Si(110) surface with all other sites capped by H, band of the twist of SiH2 bonded to two Si (mixed with the rock of SiH3 bonded to Si; one mode per cell) at the reacting site after the step Si2H6(g) → Si2H5* + H* (at two bonded surface atoms (bare Si and bare Si)), 1.3 nm² cell by DFT-PBEsol (remark: the product may have lower forms) → harmonic frequency 663 1/cm
homogeneous gas reaction in which RhCl(CO) oxidatively adds SiH4 to afford RhH(SiH3)Cl(CO) by ωB97X-D3(BJ) → partial charge on the product's rhodium atom (Hirshfeld scheme) 0.28 e